CsRbNaAlH6 (F-43m), -1% (001) biaxial strain; r2SCAN; lowest optical phonon at the zone centre (negative if imaginary): 86.19 cm⁻¹; mean electronic relative permittivity: 3.296; long-wavelength refractive index (mean over directions): 1.816; birefringence (extraordinary less ordinary index): 0.005